Compound, Space group, Case, Theory, Remark, Defect formation energy [eV]
CN5Ta5V, P3m1, "neutral C_{N} center (site 1 of 5), vs. pure elements, 48 atoms/cell", HSE, doubtful: it includes the strain energy of another functional's geometry, 1.81
B2Ga2O7Sr, Cmcm, "neutral Ga_{i} center, vs. pure elements, 48 atoms/cell", r²SCAN+D3(BJ)-ATM, -, 4.97
GeHf2O8Sn, Pmmm, "neutral Ge_{Sn} center, vs. pure elements, 48 atoms/cell", r²SCAN, -, 0.15
AuNiRhZn3Zr3, P3, "neutral Au_{Zr} center, vs. pure elements, 27 atoms/cell", MACE-MPA-0 (machine-learned potential), -, 1.34
Pb5SSe3Te, Cm, "neutral Pb_{Se} center (site 3 of 3), vs. pure elements, 30 atoms/cell", TM, doubtful: it includes the strain energy of another functional's geometry, 3.07
AlGa6InN8, F-43m, "neutral Ga_{i} center, vs. pure elements, 32 atoms/cell", GGA-PBEsol, -, 7.84
AuCuRhZn, F-43m, "neutral Au_{Cu} center, vs. pure elements, 32 atoms/cell", PET-OMat-S (machine-learned potential), -, 0.55
Cu3LiMnS4, P-43m, "neutral Va_{Li} center, vs. pure elements, 36 atoms/cell", SevenNet-0 (machine-learned potential), -, 1.80
Ga6PSb5, Pmm2, "neutral P_{i} center, vs. pure elements, 24 atoms/cell", MACE-MPA-0 (machine-learned potential), -, 1.35
Co2IrSc4, R-3m, "neutral Ir_{Sc} center (11-fold site), vs. pure elements, 28 atoms/cell", r²SCAN+rVV10, -, 0.10
Al6Cu3Ni, P3m1, "neutral Va_{Cu} center (site 3 of 3), vs. pure elements, 30 atoms/cell", PET-OMat-S (machine-learned potential), -, 0.86
La2Co3RuGe4, P-4m2, "neutral Ge vacancy (next to 2 Co and 2 Ru), 30-atom cell, from the pure elements", MACE-MPA-0 (machine-learned potential), -, 2.70
BaSr2Zn, P4mm, "neutral Va_{Zn} center, vs. pure elements, 32 atoms/cell", GGA-PBEsol, -, 0.59
Ag2CoSn3Se8, R-3m, "neutral Sn vacancy, 28-atom cell, from the pure elements", GGA-PBEsol, -, 2.91
Cd2MgTe3, P3m1, "neutral Li_{i} center, vs. pure elements, 36 atoms/cell", PET-OMat-S (machine-learned potential), -, -0.47
Cd3Hg4Te8Zn, Pm, "neutral Va_{Cd} center (site 3 of 3), vs. pure elements, 32 atoms/cell", PET-MAD-S 1.6 (machine-learned potential), -, 2.20